Computed values

We ran PBEsol on rescaled r²SCAN geometries on the bound S–vacancy pair, with the vacancy on the N site, in orthorhombic molybdenum mononitride (Pnma, #62) (S next to 6 Mo and 6 N) (remark: not checked against measurements; the small cell strains the interstitial, raising its energy) and found that its binding energy of interstitial sulfur to the vacancy excluding ZPE (positive for attraction) is 4.12 eV and its E$_{b}$(S–vacancy) for interstitial S (positive = bound, incl. r²SCAN ZPE) is 4.12 eV.
When S trapped at a vacancy of Ti in Ti2N (P42/mnm) (S next to 5 Ti and 4 N) is calculated with PBEsol on rescaled r²SCAN geometries (remark: not checked against measurements; the lowest interstitial has a host atom off its site, which may take a high barrier to reach; in the undisturbed crystal it would dissolve less, bind to vacancies more strongly and perhaps move faster), the binding energy of interstitial sulfur to the vacancy excluding ZPE (positive for attraction) is 1.43 eV and the E$_{b}$(S–vacancy) for interstitial S (positive = bound, incl. r²SCAN ZPE) is 1.45 eV.